DFT results

Formula & Symmetry & Method & States at the Fermi level [per eV per atom] \\
\hline
Ba3Pd7In2 & R-3m & r2SCAN & 0.39 \\
UCoSi2 & Cmcm & r2SCAN & 0.60 \\
BiZn12 & I4/mmm & r2SCAN & 0.30 \\
Al2CrNiRh2Ti2 & P-4m2 & r2SCAN & 0.50 \\
In2PdSiSr & I4mm & r2SCAN & 0.36 \\
Ag7Al5Y & Imm2 & r2SCAN & 0.31 \\
CSbV2 & R-3m & r2SCAN & 0.37 \\
FeNi5 & C2/m & r2SCAN & 0.87 \\
PdPtTa2 & Cmmm & r2SCAN & 0.63 \\
Cu4Y3Zn2 & C2/m & r2SCAN & 0.75 \\
FePt2 & Cmcm & r2SCAN & 0.53 \\
Ga2Lu & Imma & r2SCAN & 0.43 \\